First-principles data

Crystal, Space group, System, Functional, Remark, Result
β-Si3N4(0001) with 6.0 OH and 6.0 NH per nm², -, "F atom (bonded to N of the surface; accepting an H bond from O) of reacted F2 (split into HF (with H from the slab, with no bond to the surface) and F (on N)), coverage 0.67 per nm²", r2SCAN on r2SCAN+rVV10 geometries, "the surface is metastable, as it has a lower form; other products may be lower; less sure, as electrons probably drifted into a level that the hole pulls down", "net Bader charge of the core-ionized fluorine atom, core-hole charge included 0.10 e; ΔN_Bader of the adsorbate (core-hole state minus ground state, overestimates charge transfer) 0.49"
Ir(111) with a quarter monolayer of O adsorbed at fcc hollows in a (2×2) pattern, -, "F atom (bonded to C; one of 5 alike) of intact adsorbed hexafluorobutadiene, coverage 0.98 per nm²", r2SCAN on r2SCAN+rVV10 geometries, "at best metastable, as a reacted form is lower; a bond of the surface opens", "Bader charge on F in the ground state -0.64 e; net Bader charge of the core-ionized fluorine atom, core-hole charge included 0.05 e; ΔN_Bader of the adsorbate (core-hole state minus ground state, overestimates charge transfer) 0.62; full span of initial-state F 1s XPS shifts within the set of like atoms (highest − lowest) 0.70 eV"
OH-terminated amorphous InGaZnO4 (6.9 OH nm⁻²), -, "F atom (bonded to Ga and Zn of the surface) of reacted F2 (split into F (on Ga and Zn) and F (on Ga)), coverage 0.86 per nm²", r2SCAN on r2SCAN+rVV10 geometries, "one small patch, and a learned potential made the glass; the surface is metastable, as it has a lower form; other products may be lower", "Bader charge on F in the ground state -0.76 e; net Bader charge of the core-ionized fluorine atom, core-hole charge included -0.02 e; ΔN_Bader of the adsorbate (core-hole state minus ground state, overestimates charge transfer) 0.25"
bare Rh(111), -, "F atom (in F5Mo; bonded to Mo) of the adsorbed product of the step MoF6 → MoF5* + F*, coverage 1.01 per nm²", r2SCAN on r2SCAN+rVV10 geometries, the product may have lower forms, "Bader charge on F in the ground state -0.55 e; net Bader charge of the core-ionized fluorine atom, core-hole charge included 0.03 e; ΔN_Bader of the adsorbate (core-hole state minus ground state, overestimates charge transfer) 0.82"
"OH/H-terminated Si(100)-(2×1) (one of each per dimer, all OH on the same side of the dimer row)", -, "F atom (in CHF2; bonded to C; one of 2 alike) of reacted CF2 (turned into CHF2 (with H from the slab, on O)), coverage 0.85 per nm²", r2SCAN on r2SCAN+rVV10 geometries, other products may be lower, "Bader charge on F in the ground state -0.68 e; net Bader charge of the core-ionized fluorine atom, core-hole charge included 0.06 e; ΔN_Bader of the adsorbate (core-hole state minus ground state, overestimates charge transfer) 0.21; full span of initial-state F 1s XPS shifts within the set of like atoms (highest − lowest) 0.07 eV"
(101)-oriented α-cristobalite SiO2 with 4.9 × 10¹⁴ surface Si-CH3 groups/cm², -, "F atom (in ClF, which has no bond to the surface; bonded to Cl) of reacted ClF3 (split into ClF (with no bond to the surface), CH3F (with CH3 from the slab, with no bond to the surface) and F (on Si)), coverage 0.61 per nm²", r2SCAN on r2SCAN+rVV10 geometries, other products may be lower, Bader charge on F in the ground state -0.42 e
OH-terminated amorphous HfO2 (6.7 OH nm⁻²), -, "F atom (bonded to Cl, and to Hf of the surface) of intact adsorbed ClF3, coverage 0.84 per nm²", r2SCAN on r2SCAN+rVV10 geometries, "one small patch, and a learned potential made the glass; at best metastable, as a reacted form is lower", Bader charge on F in the ground state -0.53 e
"bare NiSi(010), in the setting Pnma, whose b is the shortest axis", -, "F atom (bonded to C; one of 3 alike) of intact adsorbed CF3COOH, coverage 0.89 per nm²", r2SCAN on r2SCAN+rVV10 geometries, "the thin slab distorts; the surface is metastable, as it has a lower form; at best metastable, as a reacted form is lower", "Bader charge on F in the ground state -0.67 e; net Bader charge of the core-ionized fluorine atom, core-hole charge included 0.05 e; ΔN_Bader of the adsorbate (core-hole state minus ground state, overestimates charge transfer) 0.30; full span of initial-state F 1s XPS shifts within the set of like atoms (highest − lowest) 0.07 eV"
Mo(110) surface with a 1/2 ML (2×1) oxygen overlayer in threefold sites, -, "F atom (in F3S; bonded to S; F-S 1.63 Å) of reacted SF6 (split into F3S (on O) and 3 × F (on Mo)), coverage 0.89 per nm²", r2SCAN on r2SCAN+rVV10 geometries, other products may be lower, "Bader charge on F in the ground state -0.65 e; net Bader charge of the core-ionized fluorine atom, core-hole charge included 0.02 e; ΔN_Bader of the adsorbate (core-hole state minus ground state, overestimates charge transfer) 0.75"
AlN (10-10) face with all top aluminum sites singly occupied by NH2 and all top nitrogen sites singly occupied by hydrogen, -, "F atom (no bond to the surface; accepting 3 H bonds from N) of reacted HF (split into F (with no bond to the surface) and H (on N)), coverage 1.08 per nm²", r2SCAN on r2SCAN+rVV10 geometries, other products may be lower, "Bader charge on F in the ground state -0.83 e; net Bader charge of the core-ionized fluorine atom, core-hole charge included -0.02 e; ΔN_Bader of the adsorbate (core-hole state minus ground state, overestimates charge transfer) 0.20"
cubic yttria, "Ia-3, no. 206", "F_O center, charge -1, atom: F with 4 Y at 2.30 to 2.40 Å and 5 O at 2.56 to 2.63 Å, part of the defect", DFT (r2SCAN), -, ground-state Bader charge of F -0.86 e
bare Cu(111), -, "F atom (bonded to C; one of 6 alike) of intact adsorbed hexafluoroacetylacetone (enol), coverage 1.14 per nm²", r2SCAN on r2SCAN+rVV10 geometries, -, "Bader charge on F in the ground state -0.68 e; net Bader charge of the core-ionized fluorine atom, core-hole charge included 0.04 e; ΔN_Bader of the adsorbate (core-hole state minus ground state, overestimates charge transfer) 0.48; full span of initial-state F 1s XPS shifts within the set of like atoms (highest − lowest) 0.53 eV"